DFT results

MACE-MPA-0 (machine-learned potential) run on NaTbTe2 (space group R-3m) finished: heat of formation = -1.36 eV atom⁻¹
vdW-DF2 run on VSb3S8 (space group R-3m) finished: heat of formation = -0.41 eV atom⁻¹
r²SCAN+rVV10 run on Al₃B₄Sb₅As₂ (space group Imm2) (remark: doubtful: it includes the strain energy of another functional's geometry) finished: heat of formation = 0.19 eV atom⁻¹
hybrid DFT (HSE06) run on Sn₂Ba₃O₇ (space group Cmmm) finished: heat of formation = -2.31 eV atom⁻¹
PBEsol+D3 run on Cd3Hg2S3Te2 (space group I-4m2) finished: heat of formation = -0.35 eV atom⁻¹
DFT (r2SCAN) run on Al₄NiCr₃ (space group P4/mmm) finished: heat of formation = -0.25 eV atom⁻¹
hybrid DFT (HSE06) run on MnCu₂Cl₄ (space group I4̄) finished: heat of formation = -1.03 eV atom⁻¹
rVV10 run on C10H2Cl2O2S2 (space group C2/c) finished: heat of formation = -0.17 eV atom⁻¹
DFT (PBEsol) run on Ru₂Zr₃Si₄ (space group C2/m) finished: heat of formation = -0.89 eV atom⁻¹
OFR2 run on AlCoMg₂ (space group P6₃/mmc) finished: heat of formation = -0.05 eV atom⁻¹
DFT-LDA run on AuAgCaSiTe₃Se (space group P1) (remark: doubtful: it includes the strain energy of another functional's geometry) finished: heat of formation = -0.39 eV atom⁻¹
r²SCAN+rVV10 run on PtSeO4 (space group Cmcm) finished: heat of formation = -0.62 eV atom⁻¹
DFT (r2SCAN) run on InKF₃ (space group R3̄) finished: heat of formation = -2.71 eV atom⁻¹
hybrid DFT (HSE06) run on Ba₄Si₂N₄Br₂ICl (space group P1) finished: heat of formation = -1.36 eV atom⁻¹
rSCAN run on AuRb₂Br₇ (space group I4/mmm) (remark: doubtful: it includes the strain energy of another functional's geometry) finished: heat of formation = -1.02 eV atom⁻¹
DFT (r2SCAN) run on Cd₄CaSr₅ (space group P4/mmm) finished: heat of formation = -0.28 eV atom⁻¹
hybrid DFT (HSE06) run on BeSnPbSe₃ (space group I4mm) finished: heat of formation = -0.36 eV atom⁻¹
DFT (PBEsol) run on Co₆Mn (space group C2/m) (remark: doubtful) finished: heat of formation = 0.06 eV atom⁻¹
SCAN run on PdNi3Ge2 (space group P4mm) (remark: doubtful: it includes the strain energy of another functional's geometry) finished: heat of formation = -0.39 eV atom⁻¹
mBEEF run on In₆N₄PAs (space group P3m1) finished: heat of formation = 0.07 eV atom⁻¹
DFT (r2SCAN) run on NbCu₃Te₄ (space group I4̄2m) finished: heat of formation = -0.16 eV atom⁻¹
PET-OMat-S (machine-learned potential) run on Al₃Ru₂La₃ (space group C2/m) finished: heat of formation = -0.42 eV atom⁻¹
DFT (r2SCAN) run on Pb₂HfCaO₆ (space group F4̄3m) (remark: doubtful: two programs disagree under PBEsol) finished: heat of formation = -2.27 eV atom⁻¹
RPA@r²SCAN run on H4ZnO2F2 (space group C2/m) finished: heat of formation = -1.53 eV atom⁻¹